Simulation summary

| Compound | Symmetry | Case | Theory | Theoretical E<sub>gap</sub> [eV] |
|---|---|---|---|---|
| PbSiCTe | R3m, no. 160 | at a pressure of 2 GPa | rVV10 | 0.00 |
| HfSe2 | - | sheet | HSE06 hybrid DFT | 1.18 |